Ga$_2$Mg$_2$S$_3$Se$_2$ (space group P$\bar{3}$m1) by HISS => calculated band gap by HISS 3.03 eV, calculated excess of the least direct gap over the band gap by HISS 0.00 eV